Formula & Space group & System & Functional & Result \\
\hline
Hf2SrBaO6 & I-42m & (101) surface plane, top layer half a layer of BaO, then O & DFT-r2SCAN & E − E_VBM of occupied surface states 0.51 eV; mean in-plane tensile surface stress -0.1 N/m \\
natisite-type TiNa2GeO5 & - & (100) surface plane, top layer half a layer of Na, then O & DFT-r2SCAN & E − E_VBM of occupied surface states 0.43 eV; empty surface state depth below EC 0.12 eV; mean in-plane tensile surface stress 1.9 N/m \\
HgRb6Se4 & P63mc & (10-10) surface plane, top layer 2 Rb, then Se & r2SCAN+rVV10 & E − E_VBM of occupied surface states 0.40 eV; mean in-plane tensile surface stress 0.0 N/m \\
Sr3Ba3As2P4 & P-62m & (10-10) surface plane, top layer Ba, then 2 P & r2SCAN+rVV10 & E − E_VBM of occupied surface states 0.42 eV; mean in-plane tensile surface stress -0.2 N/m \\
SrCaYRuO6 & Pc & (010) surface, ending in O over O and Ca & DFT-r2SCAN & E − E_VBM of occupied surface states 0.34 eV; mean in-plane tensile surface stress 0.1 N/m \\
BiAlB2O6 & C2 & (10-1) surface plane, top layer O, then O and O & DFT-r2SCAN & E − E_VBM of occupied surface states 0.69 eV; mean in-plane tensile surface stress -0.5 N/m \\
indium trifluoride & R-3c & (01-12) surface plane, top layer half a layer of F, then F and In & DFT-r2SCAN & E − E_VBM of occupied surface states 1.83 eV; mean in-plane tensile surface stress 0.2 N/m \\
CaAl12O19 & P63/mmc & (10-10) surface, ending in Ca (out of CaAl6O2) over O, half a plane of O, Al6O2 (out of CaAl6O2) and 2 O & DFT-r2SCAN & E − E_VBM of occupied surface states 0.72 eV; empty surface state depth below EC 1.01 eV; mean in-plane tensile surface stress 2.7 N/m \\